Computed values

PET-OMAD-S (machine-learned potential) predicts that intermetallic Co$_2$AlSn$_2$ in No. 164 (biaxially strained by +2% in the (10$\bar{1}$0) plane, cell otherwise fixed) has a strain energy of 11.27 meV/atom and a half-trace of the in-plane stress tensor (compression negative) of 5.408 GPa.